Calculated properties

BaSrRuO4 (space group I4mm) | DFT-PBEsol | formation energy: -2.16 eV per atom
Hf₃Se₅S (space group P31m, No. 157), two-dimensional structure, layer count 1 | rev-vdW-DF2 | formation energy: -1.35 eV per atom
Na₄BaS₂I₂ (space group P4/mmm, No. 123) | DFT-PBEsol | formation energy: -1.34 eV per atom
potassium lithium tantalum oxide KLi₄TaO₅ (space group P-1, No. 2) | DFT (LDA) | formation energy: -2.61 eV per atom
ScSnGeSbSe5 (space group P3m1) | rVV10 | formation energy: -0.68 eV per atom
magnesium lead oxide MgPbO₂ (space group P4mm, No. 99), two-dimensional structure, layer count 1 | MACE-MPA-0 (machine-learned potential) (remark: doubtful: it includes the strain energy of another functional's geometry) | formation energy: -1.80 eV per atom
MnWCoNi intermetallic (space group Fmmm, No. 69) | DFT (LDA) | formation energy: -0.05 eV per atom
iron nickel boride Fe₂Ni₂B₃ (space group C2/c, No. 15) | DFT (LDA) (remark: doubtful: it includes the strain energy of another functional's geometry) | formation energy: -0.26 eV per atom
Cd₃ZnSe₃S (space group Pm, No. 6) | DFT-PBE | formation energy: -0.65 eV per atom
SiGe₂N₄ (space group P1, No. 1) | DFT (LDA) (remark: doubtful: it includes the strain energy of another functional's geometry) | formation energy: -0.79 eV per atom
silver thallium selenide AgTlSe₂ (space group R3m, No. 160) | PET-OMat-S (machine-learned potential) | formation energy: -0.17 eV per atom
Na₂Ba₆BiSbO₁₂ (space group R-3, No. 148) | DFT-PBE (remark: doubtful: it includes the strain energy of another functional's geometry) | formation energy: -2.13 eV per atom